Calculated properties

GaN (gallium nitride) (P63mc) (wurtzite phase, tensile loading along [2-1-10] at a fixed pressure of −2 GPa, remaining stresses relaxed, stress and strain measured from the hydrostatically loaded crystal) was studied in r2SCAN, where its interatomic distance of the most elongated Ga-N neighbor pair at 12.5% strain in tension equals 2.052 Å, its interatomic distance of the most elongated Ga-N neighbor pair at 15% strain in tension equals 2.076 Å, its interatomic distance of the most elongated Ga-N neighbor pair at 17.5% strain in tension equals 2.101 Å, its interatomic distance of the most elongated Ga-N neighbor pair at 20% strain in tension equals 2.126 Å, its interatomic distance of the most elongated Ga-N neighbor pair at 22.5% strain in tension equals 2.153 Å and its interatomic distance of the most elongated Ga-N neighbor pair at 25% strain in tension equals 2.179 Å.